Computed values

Calculations on CaCu5 [P6/mmm, no. 191] (+1.5% (0001) biaxial strain) with r2SCAN yield an average DOS within approximately ±0.2 eV of the Fermi level of 0.388 states/eV per atom and a mean in-plane stress σ∥ (positive = tensile) of 1.875 GPa. Calculations on PbGe3 [C2/m, no. 12] (using the SnGe3 cell parameters) with PBEsol yield an average DOS within approximately ±0.2 eV of the Fermi level of 0.112 states/eV per atom. With LDA+SOC, we obtain for Ge2SbGaTe5 [P3m1, no. 156] (+1.5% (0001) biaxial strain) (remark: doubtful) an average DOS within approximately ±0.2 eV of the Fermi level of 0.297 states/eV per atom. With PBEsol, we obtain for ordered Fe3Ge0.5Si0.5 [P4/mmm, no. 123] (+2% (001) biaxial strain) an average DOS within approximately ±0.2 eV of the Fermi level of 0.833 states/eV per atom, a spin polarization near the Fermi level of -60.27 %, a maximum local spin moment of 2.241 μ_B, an E(ε) − E(0) of 2.674 meV atom⁻¹ and a mean in-plane stress σ∥ (positive = tensile) of 1.410 GPa. With PBE+D3(BJ), we obtain for CuSnO2 [Imma] an average DOS within approximately ±0.2 eV of the Fermi level of 0.430 states/eV per atom, a spin polarization near the Fermi level of 8.83 % and a maximum local spin moment of 0.390 μ_B. With PBEsol, we obtain for Ag5CuIn2 [Pmm2, no. 25] an average DOS within approximately ±0.2 eV of the Fermi level of 0.320 states/eV per atom. Calculations on Ni3Ag3Al2 [Pmm2, no. 25] (-2% (001) biaxial strain) with LDA yield an average DOS within approximately ±0.2 eV of the Fermi level of 0.484 states/eV per atom, an E(ε) − E(0) of 7.376 meV atom⁻¹ and a mean in-plane stress σ∥ (positive = tensile) of -4.589 GPa. Calculations on a two-dimensional (2D) nanosheet of germanium with PBE (remark: doubtful) yield an average DOS within approximately ±0.2 eV of the Fermi level of 0.186 states/eV per atom.